Simulation summary

PBEsol on HSE06 geometries run on baddeleyite-type HfO₂, vacancy on the Hf sublattice (V(Hf)), charge -1, spin 1/2, about C1 symmetry, nucleus: Hf with 7 O at 1.91 to 2.73 Å, 2.73 Å from the atom with the most spin (remark: the state is in doubt; the isotropic part lacks core polarization) finished: isotropic ¹⁷⁷Hf hyperfine coupling a = -4.88 MHz, axial ¹⁷⁷Hf hyperfine coupling b (A∥ = a + 2b) = -0.23 MHz